Simulation summary

When the (11-20) surface plane of CsIF6 (R-3) (16.2 Å film) is calculated with AM05, the calculated min. direct gap is 4.064 eV. We ran r2SCAN meta-GGA on the (110) surface plane of FrInO2 (I-42d) (20.2 Å film) and found that its calculated min. direct gap is 1.773 eV. We ran r²SCAN+rVV10 on Pb4SSe3 (P21/m) and found that its calculated min. direct gap is 0.556 eV. When the (100) surface plane of KLiZnTe2 (C2/m) (18.0 Å film) is calculated with HSE06 hybrid DFT, the calculated min. direct gap is 2.401 eV. When the (11-20) surface plane of Li2BaSrBi2 (P-3m1) (9.9 Å film) is calculated with HSE12s, the calculated min. direct gap is 1.017 eV. We ran PBEsol+D3 on the (100) surface plane of MgHg4STe4 (I-4m2) (4.5 Å film) and found that its calculated min. direct gap is 1.203 eV. We ran EV93 on BiGaSe3 (P21/m) and found that its calculated min. direct gap is 1.063 eV. We ran DFT (PBEsol) on the (11-20) surface plane of Ba2Zn2SiSn (P-6m2) (4.5 Å film) and found that its calculated min. direct gap is 0.516 eV. When the (001) surface plane of TeSe (P212121) (16.8 Å film) is calculated with HSE06 hybrid DFT, the calculated min. direct gap is 1.038 eV. In experiments on bulk Se0.5Te0.5 (alloy, P3121), the optical gap is 0.75 eV (approximate, nominal composition, optical absorption). When the (110) surface plane of HfNiGe (F-43m) (12.3 Å film) is calculated with HSE03, the calculated min. direct gap is 0.536 eV. We ran HSE12 on a two-dimensional (2D) nanosheet of Hf2ZrSnS8 (C2/m) (3 layers) and found that its calculated min. direct gap is 2.374 eV and its orientationally averaged effective hole mass (harmonic average) is 2.179 m₀. We ran HSE06 hybrid DFT on the (010) surface plane of In2GaP2As (Cm) (6.1 Å film) and found that its calculated min. direct gap is 1.565 eV. When the (100) surface plane of SrAl2Te4 (I422) (16.4 Å film) is calculated with TASK, the calculated min. direct gap is 3.115 eV. We ran HSE06 hybrid DFT on the (110) surface plane of AgAsO3 (C2/m) (8.2 Å film) and found that its calculated min. direct gap is 3.070 eV. We ran HISS on a two-dimensional (2D) nanosheet of CBiO3 (R-3m) (2 layers) and found that its calculated min. direct gap is 3.472 eV. We ran HSEsol on Ga3AlAs3Sb (R3m) and found that its calculated min. direct gap is 0.634 eV. When Na2ZrCl6 (R-3) is calculated with evGW0@r²SCAN, the calculated min. direct gap is 6.868 eV. We ran r²SCAN+D3(BJ)+SOC on MgZrSe2 (P63/mmc) and found that its calculated min. direct gap is 1.068 eV. When the (110) surface of FrPbSb (C2/m) (8.6 Å film) is calculated with HSE06 hybrid DFT, the calculated min. direct gap is 0.882 eV. We ran HSE06 hybrid DFT on CsRb3Au4 (R-3m) and found that its calculated min. direct gap is 2.031 eV. We ran r2SCAN meta-GGA on the (11-20) surface plane of KCaSbI6 (P312) (3.9 Å film) and found that its calculated min. direct gap is 2.105 eV. We ran GW (G0W0@r²SCAN) on NaAlSe2 (I-42d) and found that its calculated min. direct gap is 4.292 eV. We ran MGGAC on the (001) surface plane of K2UO4 (I4/mmm) (19.8 Å film) and found that its calculated min. direct gap is 2.146 eV. We ran HSE06 hybrid DFT on the (001) surface plane of KMnO4 (Pnma) (7.4 Å film) and found that its calculated min. direct gap is 3.630 eV. When the (110) surface plane of MgCdTe2 (Pmc21) (11.9 Å film) is calculated with BLYP+D3(BJ), the calculated min. direct gap is 1.929 eV. When Li3LaAs2 (P-3m1) is calculated with DFT (PBEsol), the calculated min. direct gap is 0.781 eV. We ran evGW0@r²SCAN on a two-dimensional (2D) nanosheet of SbSeCl (P63mc) (2 layers) and found that its calculated min. direct gap is 1.988 eV. We ran HISS on SrAu2SiSe4 (I222) and found that its calculated min. direct gap is 2.568 eV. When a two-dimensional (2D) nanosheet of stibnite Sb2S3 (2 layers) is calculated with DFT-LDA, the calculated min. direct gap is 1.276 eV. Experimentally, bulk Sb2S3 (Pnma) has a smallest direct gap of 1.72 eV (single crystal, direct, optical absorption). We ran HISS on Li2S (Pnma) and found that its calculated min. direct gap is 5.697 eV. We ran HISS on a two-dimensional (2D) nanosheet of YHBrI (P63mc) (3 layers) and found that its calculated min. direct gap is 4.516 eV. When the (11-20) surface plane of TlGeSbBr6 (P312) (14.3 Å film) is calculated with N12 (remark: doubtful: the cells may differ in a second way, such as a distortion that only some of them made, so their differences needn't come from the stated change), the calculated min. direct gap is 2.430 eV.